amorphous SnO2, one Kr atom, at one cell's lowest site, centred 2 Å from the nearest atom of the undisturbed glass, closest contact Kr to O 2.74 Å, at rest; r2SCAN+rVV10 (remark: a learned potential made the glass; bonds of the glass change); Bader charge of Kr: 0.02 e; largest displacement of an atom of the glass: 1.47 Å; strain energy of the glass: 1.54 eV; strain energy that stays once the gas is removed: 1.03 eV
amorphous MgSiO3, one Kr atom, at one cell's bottleneck, in a ring of 2 Mg, 3 Si and 5 O atoms, centred 1.69 Å from the nearest atom of the undisturbed glass, closest contact Kr to O 2.57 Å, at the transition state; r2SCAN+rVV10 (remark: a learned potential made the glass; bonds of the glass change; counted from a lower form of the glass); Bader charge of Kr: -0.02 e; largest displacement of an atom of the glass: 0.98 Å; strain energy of the glass: 1.79 eV
amorphous-phase ZrSiO₄, one Kr atom, guest stationary in the most stable position of one cell, its centre 2.37 Å from the nearest atom of the empty glass, nearest guest–host pair Kr–O at 2.79 Å; r2SCAN+rVV10 (remark: a learned potential made the glass); Bader charge of Kr: 0.02 e; largest displacement of an atom of the glass: 0.44 Å; strain energy of the glass: 0.28 eV